Task: estimate the RPBE on r²SCAN geometries result for substitutional Cu on the Zr site in amorphous ZrB$_2$ (unweighted average over sites) (remark: not checked against measurements; a learned potential made the glass; some hops end in hardly any well; sites were chosen for an easy hop of the host's atom).
Answer: barrier to hop into a neighbouring Zr vacancy 0.60 eV